crystal	symmetry	functional	result
Cs2U2W2O13	P-1	r2SCAN meta-GGA	second-order elastic constant C11 36.7 GPa; second-order elastic constant C12 22.8 GPa; second-order elastic constant C13 16.6 GPa; second-order elastic constant C22 95.7 GPa; second-order elastic constant C23 43.8 GPa; second-order elastic constant C33 93.1 GPa
Sr8AuAs5	I-4	r²SCAN+rVV10	second-order elastic constant C11 84.1 GPa; second-order elastic constant C12 15.2 GPa; second-order elastic constant C13 17.2 GPa; second-order elastic constant C33 87.3 GPa; second-order elastic constant C44 20.7 GPa; second-order elastic constant C66 17.5 GPa
RhIr2Si2	P-3m1	r2SCAN meta-GGA	second-order elastic constant C11 417 GPa; second-order elastic constant C12 183 GPa; second-order elastic constant C13 189 GPa; second-order elastic constant C33 314 GPa; second-order elastic constant C44 136 GPa; second-order elastic constant C14 -36.8 GPa
Mn2Ni3Pt2	C2/m	r2SCAN meta-GGA	second-order elastic constant C46 -2.3 GPa